Mn₂FeNbO₆ [No. 146] was studied in r2SCAN+U, where its elastic stiffness constant C11 equals 293 GPa, its elastic stiffness constant C12 equals 146 GPa, its elastic stiffness constant C13 equals 108 GPa, its elastic stiffness constant C33 equals 221 GPa, its elastic stiffness constant C44 equals 58.4 GPa and its elastic stiffness constant C14 equals 13.0 GPa.

Ba(PF₆)₂ [No. 115] was studied in r2SCAN+rVV10, where its elastic stiffness constant C11 equals 21.1 GPa, its elastic stiffness constant C12 equals 20.7 GPa, its elastic stiffness constant C13 equals 16.4 GPa, its elastic stiffness constant C33 equals 18.1 GPa, its elastic stiffness constant C44 equals 5.5 GPa and its elastic stiffness constant C66 equals 7.6 GPa.

MnPt₈ [No. 71] was studied in r2SCAN meta-GGA, where its elastic stiffness constant C44 equals 89.4 GPa, its elastic stiffness constant C55 equals 100 GPa and its elastic stiffness constant C66 equals 56.0 GPa.

Within r2SCAN meta-GGA, HoPtBi [F-43m] is found to have an elastic stiffness constant C11 of 163 GPa, an elastic stiffness constant C12 of 70.0 GPa and an elastic stiffness constant C44 of 48.1 GPa.

Within r2SCAN meta-GGA, Ag5S [Cmmm] is found to have an elastic stiffness constant C44 of 24.0 GPa, an elastic stiffness constant C55 of 36.4 GPa and an elastic stiffness constant C66 of 21.7 GPa.

BaAl2Si2 [Pnma] was studied in r2SCAN meta-GGA, where its elastic stiffness constant C44 equals 38.3 GPa, its elastic stiffness constant C55 equals 40.3 GPa and its elastic stiffness constant C66 equals 47.2 GPa.

Sr₃Fe₂O₅Br₂ [No. 139] was studied in r2SCAN+U+rVV10, where its elastic stiffness constant C11 equals 151 GPa, its elastic stiffness constant C12 equals 93.6 GPa, its elastic stiffness constant C13 equals 31.3 GPa, its elastic stiffness constant C33 equals 42.9 GPa, its elastic stiffness constant C44 equals 35.8 GPa and its elastic stiffness constant C66 equals 86.3 GPa.

MgV₆O₁₅ [No. 8] was studied in r2SCAN+U, where its elastic stiffness constant C46 equals -4.9 GPa.